With ωB97X-D3(BJ), we obtain for the formation of CH3N(CH3)SiH2SiHCl2 from SiH3N(CH3)2 and SiCl2 via gas-phase insertion a S(TS) − S(separated reactants) at 298 K and 1 bar on the singlet spin surface of -177.3 J/(mol K) and a ΔE_ZPE (singlet TS minus separated reactants) of 3.2 kJ/mol.

With DFT-r2SCAN, we obtain for a Ga atom (bonded to 4 O; 3.28 Å from the defect) at interstitial H (charge -1; as a hydroxyl; nearest metals Ga at 2.4 Å, In at 2.6 Å, In at 2.6 Å, Zn at 3.0 Å and Ga at 3.2 Å) in amorphous InGaZnO4 (cooled at 270 K/ps) (remark: such values missed their lab check; a learned potential made the glass; it may ionize in a larger cell; metals trap two of the electrons, and in HSE06 such forms are almost never as stable as charge +1; includes a lasting rearrangement of the glass) a NQCC C_Q for Ga-71 of 28.3 MHz and a quadrupole asymmetry parameter η of 0.56.

With r²SCAN+rVV10, we obtain for tetrakis(dimethylamino)hafnium (TDMAH) on clean ruthenium (0001) (associative (non-dissociative) adsorption at 0.99 nm⁻²) a min. d(Hf–Ru), adsorbate Hf to surface Ru of 2.85 Å, a min. d(N–Ru), adsorbate N to surface Ru of 2.22 Å, a largest change in Hf-N bond length on adsorption of 0.109 Å, a largest change in C-N bond length on adsorption of 0.021 Å and a largest change in C-H bond length on adsorption of 0.018 Å.

Calculations on GaN, layered hexagonal, buckling suppressed by constraint, La dopant on 16.7% of cation sites (-2% biaxial strain relative to the wurtzite phase's (0001) plane, one Ga40La8N48 SQS cell) with r²SCAN+rVV10 yield a cell volume divided by the number of cation sites of 26.90 Å³, an axial ratio c/a of 1.815 and a mean in-plane stress (tensile positive) of -6.3 GPa.

With harmonic transition-state theory on optB88-vdW//rev-vdW-DF2, we obtain for the surface reaction CH3CH(CH3)O* + NH3* ⟶ CH3CH(CH3)OH* + NH2* on the N/Ti-terminated TiN(100) slab (remark: the same calculation in rev-vdW-DF2 missed its lab check on barriers; the saddle has no imaginary mode on a rigid slab) a log10 of the site-normalized forward rate constant in s⁻¹ at unit coverages, 200 °C of 2.5, a log10 of the site-normalized forward rate constant in s⁻¹ at unit coverages, 300 °C of 4.4 and a log10 of the site-normalized forward rate constant in s⁻¹ at unit coverages, 400 °C of 5.8.

Calculations on HfO2:Ca (Pca2₁, 3.12% cation-site substitution, 1.56% of O sites vacant for charge balance) (film orientation (001), biaxial strain +2%, one Hf31CaO63 SQS, switching path: uniform, polar ↔ spacer layer swap) with DFT-PBEsol (remark: not checked against measurements) yield a ferroelectric switching barrier of 15.4 meV per formula unit, a total energy change on polarization reversal with the dopant configuration frozen of 10.9 meV per formula unit and a half the switched polarization along c of 43.4 μC/cm².

With scalar-relativistic r²SCAN, we obtain for an isolated pair of neutral Si and Ti atoms (lowest electronic state found, relative to the separate atoms) (remark: not checked against measurements; r2SCAN's free Ti atom has a configuration that isn't the lowest in CCSD(T)) an interaction energy at a separation of 0.8 Å of 175.8 eV, an interaction energy at a separation of 0.9 Å of 112.5 eV, an interaction energy at a separation of 1 Å of 70.14 eV, an interaction energy at a separation of 1.1 Å of 43.30 eV, an interaction energy at a separation of 1.2 Å of 26.88 eV and an interaction energy at a separation of 1.3 Å of 16.81 eV.

Calculations on the reaction HCOOH* → CHOH* + O* on Mo(110) precovered with 2.3 (Cp) per nm² (1.75 nm² cell) with harmonic transition-state theory on RPBE//rev-vdW-DF2 (remark: the barrier may be too high, as the path starts above the reactants' lowest state) yield a log10 kf(200 °C) in s⁻¹ of 9.1, a log10 kf(300 °C) in s⁻¹ of 9.7, a log10 kf(400 °C) in s⁻¹ of 10.2 and a log10 of the backward rate constant in site⁻¹ s⁻¹ at 300 °C and unit coverages of -0.5.

Calculations on IrH(PF3)4(ads) on Ir(111) with detailed balance with unit sticking on optB88-vdW//rev-vdW-DF2 (remark: the same calculation in rev-vdW-DF2 missed its lab check on binding energies; some starts fell apart, so it may be short-lived) yield a log10 of the thermal desorption rate constant k_des in s⁻¹ at 200 °C of 8.9, a log10 of the thermal desorption rate constant k_des in s⁻¹ at 300 °C of 10.4 and a log10 of the thermal desorption rate constant k_des in s⁻¹ at 400 °C of 11.4.

Calculations on SiHMe3 adsorbed on Si(100)-(2×1), with one OH and one H on each dimer, and every OH on the same side of the row (associative (non-dissociative) adsorption at 0.85 nm⁻²) with r²SCAN+rVV10 yield a total Bader charge summed over the adsorbate atoms, net of nuclear charge of 0.00 e and an adsorption-induced vacuum level shift of 0.09 eV.

Calculations on the gas-phase dissociative electron attachment e⁻ + Te(SiMe3) → Te + SiMe3⁻ with PBE0-D3(BJ)//ωB97X-D3(BJ) (remark: not checked against measurements) yield a thermochemical threshold at 0 K of 2.21 eV.

With PBEsol + Boltzmann transport with a constant mean free path, we obtain for lanthanum monoiodide (P63/mmc) (cell and coordinates from the r²SCAN meta-GGA) (remark: not checked against measurements; the structure isn't fully relaxed; without dispersion, so weakly bound layers or chains may lie too far apart) an orbital MR (B ⊥ I, Bλ = 100 T nm, three-axis average) of 3.2 %, an orbital MR (B ⊥ I, Bλ = 1000 T nm, three-axis average) of 120 %, a longitudinal Lorentz-force magnetoresistance Δρ/ρ0 (three-axis mean, B × mean free path = 100 T nm) of 0.99 % and a longitudinal Lorentz-force magnetoresistance Δρ/ρ0 (three-axis mean, B × mean free path = 1000 T nm) of 18 %.